Mg3HfZr2N6 [No. 12]
functional: r2SCAN meta-GGA
me*[010]: 0.36 m_0
effective electron mass at 12° to the ab-plane normal: 0.38 m_0
conduction-band effective mass at 12° from the a axis: 0.43 m_0

V4O3F9 [P1]
functional: r2SCAN+U
effective electron mass at 16° to the [1−1−1] direction: 10 m_0
effective electron mass at 26° to the [11−1] direction: 14 m_0
effective electron mass at 28° to the [1−11] direction: 49 m_0

CsCe2CuS4 [No. 63]
functional: r2SCAN+rVV10
me*[100]: 0.62 m_0
me*[010]: 1.2 m_0
me* along c: 9.8 m_0

InSbSe3 [No. 62]
functional: r2SCAN+rVV10
me*[010]: 0.19 m_0
me* along c: 0.59 m_0
me*[100]: 1.2 m_0

BaHf(AsO4)2 [No. 147]
functional: r2SCAN meta-GGA
electron effective mass in the ab plane: 0.48 m_0
me* along c: 0.56 m_0

K2BeSnF6 [No. 1]
functional: r2SCAN meta-GGA
conduction-band effective mass at 2° from the a axis: 0.92 m_0
effective electron mass at 12° to the b* axis: 1.6 m_0
effective electron mass at 2° to the ab-plane normal: 18 m_0

C7H10I2N2OSe [No. 2]
functional: r2SCAN+rVV10
conduction-band effective mass at 24° from the a axis: 2.2 m_0
effective electron mass at 4° to the [101] direction: 11 m_0

Cs4(HSeO4)2(H3AsO4)(SeO4) [No. 4]
functional: r2SCAN meta-GGA
me*[010]: 0.58 m_0
effective electron mass at 12° to the [10−1] direction: 0.59 m_0
effective electron mass at 25° to the [101] direction: 0.67 m_0

C6H8O2 [C2/m]
functional: r2SCAN+rVV10
me*[010]: 0.67 m_0
me* at 3° from c: 1.4 m_0
electron effective mass at 3° from the normal to the bc plane: 1.7 m_0

Sr3In2P4 [No. 15]
functional: r2SCAN+rVV10
me*[010]: 0.28 m_0
me* along c: 0.59 m_0
me*[100]: 0.85 m_0

C18H13BrN2O [P-1]
functional: r2SCAN+rVV10
effective electron mass at 8° to the [110] direction: 3.9 m_0
me* at 4° from c: 8.0 m_0
effective electron mass at 11° to the [1−10] direction: 9.7 m_0

CaCuO2 [P21/m]
functional: r2SCAN meta-GGA
me*[010]: 0.94 m_0
effective electron mass at 10° to the [101] direction: 5.2 m_0
effective electron mass at 26° to the [10−1] direction: 14 m_0